Computed values

amorphous HfO2 with 6.7 F per nm², surface Hf atom (bonded to 6 O, and to Cl of the adsorbate; 3.9 Å below the adsorbate-free surface's top heavy atom) beside intact adsorbed ZrCl4, coverage 0.84 per nm² by HSE06 ΔSCF on r²SCAN+rVV10 geometries (remark: its lab check passed, but had no case like this; one small patch, and a learned potential made the glass; the surface is metastable, as it has a lower form; its calibration, in a metal, may not carry over; a bond of the surface opens; less sure for a transition metal in a compound) -> Hf 4f7/2 core-level binding energy (CLBE, from the surface's pre-adsorption vacuum level, aligned to one measured peak) 22.47 eV